{"formula": "monoclinic Pd₈Sn₂Bi", "sg": "C2/m", "case": "+1.6% uniaxial strain parallel to [100]", "xc": "HISS", "volume [Å3/atom]": 16.9}
{"formula": "orthorhombic AgAu₂Al₃In", "sg": "Amm2", "xc": "PET-OMAD-S (machine-learned potential)", "volume [Å3/atom]": 17.5}
{"formula": "trigonal Au₇Ni₂Sn₂Sb", "sg": "P3̄m1", "case": "under an applied pressure of 12 GPa", "xc": "PBEsol", "electronic density of states near the Fermi level (within about 0.4 eV) [states/eV per atom]": 0.385}
{"formula": "trigonal CaB₂O₃F₂", "sg": "P31m", "case": "lattice parameters set to SrB₂O₃F₂ values", "xc": "r2SCAN", "theoretical band gap E_g [eV]": 7.23}
{"formula": "trigonal Cd₂ZnSe₂Te", "sg": "P3m1", "xc": "LDA", "hole effective mass (harmonic mean over directions) [m₀]": 0.136}
{"formula": "trigonal Na₂CeN₂", "sg": "P3̄m1", "xc": "TM", "remark": "doubtful: the cell isn't fully relaxed", "formation energy per atom [eV per atom]": -0.66}
{"formula": "In3GaP2As2", "sg": "C2", "xc": "r2SCAN", "volume [Å3/atom]": 25.6}
{"formula": "tetragonal vanadium arsenide (VAs)", "sg": "I4₁md", "xc": "rev-vdW-DF2", "volume [Å3/atom]": 15.0}
{"formula": "orthorhombic Cs₂MgPb", "sg": "Cmcm", "xc": "r2SCAN", "lattice parameter a [Å]": 12.27, "b-axis length [Å]": 9.153, "unit cell dimension c [Å]": 6.982, "crystal density [g/cm3]": 4.214, "mean nearest-neighbor separation [Å]": 3.476}
{"formula": "orthorhombic Zr₄N₃O", "sg": "Cmmm", "xc": "SevenNet-l3i5 (machine-learned potential)", "volume [Å3/atom]": 12.3}
{"formula": "orthorhombic TiRu₃Al₅", "sg": "Imm2", "xc": "SevenNet-l3i5 (machine-learned potential)", "volume [Å3/atom]": 17.1}
{"formula": "trigonal Ba₂PbMnO₆", "sg": "P3̄m1", "case": "↑↑↓ spin order", "xc": "SCAN0", "theoretical band gap E_g [eV]": 4.14}
{"formula": "trigonal V₂Mo₂SeTe₇", "sg": "P3m1", "case": "lattice parameters set to W₂Mo₂SeTe₇ values", "xc": "HSEsol", "magnetic moment per atom [μ_B/atom]": 0.17}
{"formula": "cubic CrRh₃", "sg": "Pm3̄m", "xc": "r2SCAN", "electronic density of states near the Fermi level (within about 0.2 eV) [states/eV per atom]": 1.007, "mean Fermi velocity ⟨v_F⟩ [10⁵ m/s]": 5.026, "DOS spin polarization near E_F [%]": 23.05, "largest atomic spin magnetic moment [μB]": 2.683}
{"formula": "trigonal TaMo₂Se₂Te₄", "sg": "P3m1", "xc": "r2SCAN+rVV10", "electronic density of states near the Fermi level (within about 0.2 eV) [states/eV per atom]": 0.434}
{"formula": "trigonal Ta₃CrAl₂C₂", "sg": "P3m1", "xc": "PBEsol", "volume [Å3/atom]": 13.3}